DFT results

Calculations on the splitting of surface-bound N2H4 into 2 surface-bound NH2 fragments on molybdenum(110) with a pre-existing bromine coverage of 3.6 atoms per nm² (periodic surface cell of 1.12 square nanometres) with harmonic transition-state theory on rev-vdW-DF2 (remark: this method missed its lab check on clean surfaces' barriers; any barrier to entering the layer is left out) yield a log10 of the reaction probability per collision from the gas (300 °C, if the layer doesn't block it) of 0.0.

With harmonic transition-state theory on RPBE//rev-vdW-DF2, we obtain for O2(ads) → 2 O(ads) on acac-covered Ru(0001) (2.5 ligands nm⁻²) (1.59 nm² cell, acac: acetylacetonate) (remark: the barrier may be far too high, as the top wasn't joined to the reactant; any barrier to entering the layer is left out; no saddle, as the path falls straight to the products) a log10 of the reaction probability per collision from the gas (300 °C, if the layer doesn't block it) of 0.0.